* tetragonal PtNi<sub>3</sub>Ge<sub>4</sub> [P4/mmm], at 10 GPa: DFT-PBEsol density of states N(E) averaged over approximately E<sub>F</sub> ± 0.2 eV 0.473 states/eV per atom
* orthorhombic Sn<sub>2</sub>CGe [Pmm2]: DFT-r2SCAN (remark: doubtful) density of states N(E) averaged over approximately E<sub>F</sub> ± 0.2 eV 0.274 states/eV per atom, ⟨v<sub>F</sub>⟩ 7.948 10⁵ m/s
* monoclinic IrPdNi2Si4 (iridium palladium nickel silicide) [Pm]: TPSS density of states N(E) averaged over approximately E<sub>F</sub> ± 0.2 eV 0.240 states/eV per atom
* TiMo4 [R-3m], at 6 GPa: DFT-PBE density of states N(E) averaged over approximately E<sub>F</sub> ± 0.2 eV 0.883 states/eV per atom